First-principles data

Q: What does HSE06 give for a Si vacancy with added 4 H near the interface of amorphous SiO2 on amorphous InGaZnO4 (within non-crystalline SiO2, 1.8 Å from interface no. 1) (remark: one site in one model; this method missed its lab check)?
A: The thermodynamic charge-state transition energy (+1/0) measured from the valence band top of amorphous InGaZnO4 is 0.90 eV.